Calculated properties

Cd2Be3S5 in No. 119 by MS0 -> average electron effective mass 0.29 m₀
Nb9AsO25 in P4/n, +1.5% uniaxial strain along [110] by HSE06 hybrid DFT -> average electron effective mass 1.09 m₀
Ti2P2O9 in No. 14, -1.6% uniaxial strain parallel to [010] by DFT (PBEsol) (remark: doubtful) -> average electron effective mass 4.75 m₀
Si3H10Cl2N2O4 in No. 2 by r2SCAN+D3(BJ) -> average electron effective mass 1.51 m₀
C10H6Ga2F4N4 in No. 12, uniaxial [001] strain of +3%, laterally clamped by HISS -> average electron effective mass 3.19 m₀
SrCu2O2 in No. 141 by HSE06 hybrid DFT -> average electron effective mass 0.36 m₀
Sr2AlBiO6 in No. 87 by WC -> average electron effective mass 0.37 m₀
Cu2SiSeS2 in No. 9 by SOGGA -> average electron effective mass 0.17 m₀
BaSrBi4O12 in No. 12, under biaxial strain of +0.8% in the (001) plane by optPBE-vdW -> average electron effective mass 0.42 m₀
rhombohedral S in No. 148, pressurized to 1.5 GPa by r2SCAN meta-GGA (remark: doubtful) -> average electron effective mass 0.93 m₀
Pb4CdSnS6 in No. 10 by HSE12s (remark: doubtful: the gap is so narrow that the bands may be inverted) -> average electron effective mass 0.13 m₀
BiSbSe2Te in No. 166 by rev-vdW-DF2 -> average electron effective mass 0.11 m₀